DFT results

crystal & space group & case & experiment & theory & remark & result \\
\hline
magnesium cadmium zinc oxide Mg$_2$CdZn$_2$O$_5$ & Imm2, #44 & substitutional manganese on the zinc site (MnZn) (site 1 of 2), 1 in 10 & - & PBEsol & - & substitution energy 0.4 eV \\
RbLiZnTeS & C222$_1$, #20 & - & - & r2SCAN & - & volume 26 Å³/atom \\
RuSe2 & Pa-3 & (001) surface, 9.0 Å film & - & AM05 & doubtful: it includes the strain energy of another functional's geometry & surface energy 1.1 J/m2 \\
(11-20)-oriented Cd$_2$ZnS$_2$Te surface & P3m1, #156 & 6.2 Å film & - & r2SCAN+D3(BJ) & - & electron affinity 3.8 eV \\
Hf2ZrTiS8 & P3m1 & neutral Zr-on-Hf antisite (site 1 of 2), 36-atom cell, from the pure elements & - & rVV10 & - & formation energy 0.0 eV \\
TaNi$_4$Al$_5$ intermetallic & P4/mmm, #123 & (110)-oriented surface, 8.0 Å film & - & HSE06 & doubtful & density of states within about 0.2 eV of the Fermi level 0.419 states/eV per atom \\
(11-20)-oriented GaBN$_2$ surface & P3m1, #156 & 4.3 Å film & - & AM05 & - & electron affinity 3.6 eV \\
chromium tungsten molybdenum carbide Cr$_3$WMo$_2$C$_6$ & P3m1, #156 & neutral carbon-site vacancy (VC) (site 2 of 6), 48-atom cell & - & r2SCAN+SOC & - & density of states within about 0.4 eV of the Fermi level 0.309 states/eV per atom \\
Pd3Ag2Sn & P2/m & - & - & PET-OMat-S (machine-learned potential) & - & shear modulus (Hill average) 35.42 GPa; Young's modulus (Hill average) 96.84 GPa; Poisson's ratio (Hill average) 0.367; longitudinal speed of sound in a polycrystal 3.975 km/s; transverse speed of sound in a polycrystal 1.823 km/s; elastic Debye temperature 238.0 K \\
titanium sulfide TiS$_2$ & C2/m, #12 & freestanding sheet, 2 layers & - & rVV10 & - & density of states within about 0.2 eV of the Fermi level 0.134 states/eV per atom \\
HfP$_2$O$_6$F$_2$ & P-3m1, #164 & freestanding sheet, 1 layer & - & HSE06+D3 & - & calculated band gap 6.8 eV \\
barium strontium cadmium arsenide BaSrCdAs$_2$ & Cmc2$_1$, #36 & (100)-oriented surface, 9.0 Å film & - & PBEsol & - & electron affinity 3.1 eV \\
zirconium zinc oxide Zr$_3$ZnO & Cmcm, #63 & - & - & HSE06 & - & density of states within about 0.4 eV of the Fermi level 0.455 states/eV per atom \\
cadmium aluminum chloride CdAlCl$_4$ & P-1, #2 & freestanding sheet, 1 layer & - & HSE06+D3 & - & mean distance to the nearest neighbour 2.222 Å; height between the outermost atoms 5.971 Å; lattice constant a 6.644 Å; lattice constant b 6.650 Å \\
ferroelectric LiNbO$_3$ & - & substitutional gold on the lithium site (AuLi), 1 in 8 & - & TM & doubtful: it includes the strain energy of another functional's geometry & substitution energy 5.5 eV \\
(010)-oriented cotunnite HfO$_2$ surface & - & 9.9 Å film & bulk HfO2 (phase not stated): band gap = 5.9 eV & HSE06 & - & calculated band gap 5.4 eV \\
V2W3Sn & Cmmm & - & - & r2SCAN & - & volume 16 Å³/atom \\
cesium yttrium manganese bromide CsYMnBr$_6$ & P312, #149 & (11-20)-oriented surface, 14.0 Å film & - & LDA & - & magnetic moment 0.6 μB/atom \\
barium iridium oxide Ba$_2$IrO$_6$ & Fm-3m, #225 & - & - & r2SCAN & - & lattice constant a 8.171 Å \\
ScPd$_6$Pb$_2$ intermetallic & P-62m, #189 & - & - & r2SCAN & - & elastic constant C33 133.8 GPa; elastic constant C44 30.20 GPa; Poisson's ratio (Hill average) 0.374; longitudinal speed of sound in a polycrystal 3.777 km/s; transverse speed of sound in a polycrystal 1.692 km/s; elastic Debye temperature 218.2 K \\
Nb11W & Immm & (001) surface, 14.7 Å film & - & vdW-DF3-opt1 & - & work function 3.8 eV \\
B20 PtAl & P2$_1$3, #198 & substitutional copper on the aluminum site (CuAl), 1 in 16 & - & PBEsol & - & density of states within about 0.4 eV of the Fermi level 0.312 states/eV per atom \\
calcium tin antimonide CaSn$_2$Sb & P4/mmm, #123 & - & - & rMS-RPBEl & - & density of states within about 0.4 eV of the Fermi level 0.492 states/eV per atom \\
Zr2CuZn6 & P-3m1 & (10-10) surface, 9.3 Å film & - & HSEsol+SOC & - & calculated band gap 0.0 eV \\